Computed values

Task: estimate the rev-vdW-DF2 result for HfReS$_{2}$Se$_{2}$ (space group P3m1, trigonal).
Answer: DOS near E$_{F}$ (about ±0.2 eV) 0.528 states/eV per atom

Task: estimate the PBE result for C54 titanium disilicide (space group Fddd, orthorhombic) (at 1.5 GPa).
Answer: DOS near E$_{F}$ (about ±0.2 eV) 0.365 states/eV per atom

Task: estimate the TPSS result for PbH4 (space group Cmcm).
Answer: DOS near E$_{F}$ (about ±0.2 eV) 0.145 states/eV per atom

Task: estimate the r2SCAN result for Ba$_{2}$TiNbO$_{6}$ (space group P4/mmm, tetragonal) (at 7.5 GPa).
Answer: DOS near E$_{F}$ (about ±0.2 eV) 0.189 states/eV per atom

Q: What does PBE give for shandite-type Rh$_{3}$Pb$_{2}$S$_{2}$?
A: The DOS near E$_{F}$ (about ±0.2 eV) is 0.523 states/eV per atom.

Q: What does PBE give for Mn$_{2}$OSe (space group R$\bar{3}$m, rhombohedral)?
A: The DOS near E$_{F}$ (about ±0.2 eV) is 0.448 states/eV per atom, the average v$_{F}$ is 3.692 10⁵ m/s, the spin polarization near E$_{F}$ is 6.51 % and the largest on-site spin moment is 3.763 μB.

Task: estimate the LDA result for B$_{2}$NP (space group P3m1, trigonal).
Answer: DOS near E$_{F}$ (about ±0.2 eV) 0.344 states/eV per atom

Task: estimate the LDA result for MoIn$_{2}$B$_{2}$ (space group Imm2, orthorhombic).
Answer: DOS near E$_{F}$ (about ±0.2 eV) 0.309 states/eV per atom